- monoclinic Hg2Br3F (space group C2/m): r²SCAN+rVV10 density 6.18 g/cm³, energy above competing phases 31 meV/atom, cohesive energy 1.93 eV/atom
- triclinic Y6SiTe7 (space group P-1): HSE06 theoretical least direct gap 1.01 eV
- SnSb2Te (space group R3m): r²SCAN+rVV10 density 6.41 g/cm³, energy above competing phases 18 meV/atom, cohesive energy 3.01 eV/atom, states at Fermi level 0.04 per eV per atom
- trigonal SnHfN2 (space group P-3m1), NSP calculation: HSE06 theoretical band gap 1.16 eV
- orthorhombic Pd4Ba3 (space group Immm): r2SCAN density 6.95 g/cm³, cohesive energy 3.77 eV/atom, states at Fermi level 0.202 per eV per atom
- AlB2-type MgB2 (space group P6/mmm), (10-11) surface: r2SCAN surface energy 1.89 J/m²
- Ba2GaTaO6 (space group Fm-3m), K on Ba's site: r²SCAN, against HSE06's band edges dopant acceptor level above the valence-band top 0.55 eV, defect's deepest level, from the nearer band edge 0.55 eV
- monoclinic Al5Tm3O12 (space group Pm): HSE06 (remark: 4f levels left out) theoretical band gap 6.83 eV